Calculated properties

r²SCAN run on Ca2OTe (P4/nmm) finished: occupation n_2p per O atom = 5.4, band center ε_2p − E_VBM of occupied O states = -2.37 eV, occupation n_5s per Te atom = 1.8, band center ε_5s − E_VBM of occupied Te states = -9.84 eV, occupation n_5p per Te atom = 5.4, band center ε_5p − E_VBM of occupied Te states = -1.36 eV
r2SCAN+rVV10 run on CsPaPt2Sb2 (P-3m1) finished: occupation n_5d per Pt atom = 8.9, band center ε_5d − E_F of occupied Pt states = -3.79 eV, occupation n_5s per Sb atom = 1.6, band center ε_5s − E_F of occupied Sb states = -9.52 eV, occupation n_5p per Sb atom = 3.6, band center ε_5p − E_F of occupied Sb states = -2.87 eV
r²SCAN run on Ti5Ta2Co2Zn (P4/mbm) finished: occupation n_3d per Zn atom = 9.9, band center ε_3d − E_F of occupied Zn states = -7.47 eV
r²SCAN run on SrCuAgSi2 (I-4m2) finished: occupation n_3d per Cu atom = 9.7, band center ε_3d − E_F of occupied Cu states = -3.10 eV, occupation n_4d per Ag atom = 9.7, band center ε_4d − E_F of occupied Ag states = -5.58 eV, occupation n_3p per Si atom = 3.5, band center ε_3p − E_F of occupied Si states = -2.84 eV
r2SCAN+U run on MgNb2V2O8 (C2) finished: occupation n_4d per Nb atom = 2.6, band center ε_4d − E_VBM of occupied Nb states = -6.31 eV, occupation n_3d per V atom = 3.5, band center ε_3d − E_VBM of occupied V states = -1.26 eV, occupation n_2p per O atom = 5.0, band center ε_2p − E_VBM of occupied O states = -5.16 eV
r²SCAN run on In3Ga3Sn (P63/m) finished: occupation n_4p per Ga atom = 1.7, band center ε_4p − E_F of occupied Ga states = -3.98 eV, occupation n_5s per Sn atom = 1.5, band center ε_5s − E_F of occupied Sn states = -6.45 eV, occupation n_5p per Sn atom = 2.3, band center ε_5p − E_F of occupied Sn states = -3.25 eV
r2SCAN+rVV10 run on Cs3CdIn3Br8 (R-3m) finished: occupation n_5p per Cs atom = 6.0, band center ε_5p − E_VBM of occupied Cs states = -7.82 eV, occupation n_4d per Cd atom = 10, band center ε_4d − E_VBM of occupied Cd states = -7.94 eV, occupation n_5s per In atom = 1.9, band center ε_5s − E_VBM of occupied In states = -2.37 eV
r2SCAN+U run on Li4PuO4 (C2/m) finished: occupation n_6d per Pu atom = 1.6, band center ε_6d − E_VBM of occupied Pu states = -3.73 eV, occupation n_5f per Pu atom = 4.9, band center ε_5f − E_VBM of occupied Pu states = -1.06 eV, occupation n_2p per O atom = 5.0, band center ε_2p − E_VBM of occupied O states = -2.81 eV
r²SCAN run on LaPd2Au (Pmma) finished: occupation n_5d per Au atom = 9.6, band center ε_5d − E_F of occupied Au states = -4.52 eV
r²SCAN run on Zr2Co2Ga (C2/c) finished: occupation n_4d per Zr atom = 3.1, band center ε_4d − E_F of occupied Zr states = -2.22 eV, occupation n_3d per Co atom = 7.8, band center ε_3d − E_F of occupied Co states = -2.19 eV, occupation n_4s per Ga atom = 1.2, band center ε_4s − E_F of occupied Ga states = -7.21 eV
r²SCAN run on ScRh2PtB (P4/mmm) finished: occupation n_2p per B atom = 2.5, band center ε_2p − E_F of occupied B states = -5.37 eV
r2SCAN+rVV10 run on C12H9NO4 (P-1) finished: occupation n_2p per N atom = 3.6, band center ε_2p − E_VBM of occupied N states = -5.67 eV